Computed values

* MnS (Fm3̄m): HSEsol (remark: not the ground state) calculated bandgap 0.0 eV
* AuAg3 (Cmmm), +1.5% uniaxial strain along [001]: DFT-PBE calculated bandgap 0.0 eV
* ordered In₀.₆₂₅Ga₀.₃₇₅Se₀.₆₂₅S₀.₃₇₅ (Pm), +3% biaxial strain in the (001) plane: HSE06@PBE calculated bandgap 0.8 eV
* ordered K₀.₅Na₀.₅NbO₃ (R3m), +1.2% shear strain between [0001] and [1-100]: HSE03 calculated bandgap 3.5 eV
* Br₂O₅Ru₂Sr₃ (I4/mmm), -1.5% biaxial strain in the (001) plane: DFT-PBEsol calculated bandgap 0.0 eV
* S₂Sb₂SnTe₂, two-dimensional (2D) nanosheet, +1% biaxial strain in its plane: HSE06@PBE (remark: doubtful: the k-points may have missed a band edge, or a crossing of bands) calculated bandgap 0.5 eV
* Mg8S7Se (P3m1): DFT-PBE calculated bandgap 2.8 eV
* Sb₂Sn₃ (Pn3̄m): DFT (LDA) calculated bandgap 0.0 eV [measured: Sb2Sn3 (phase not stated): band gap 0 eV (a metal, no gap)]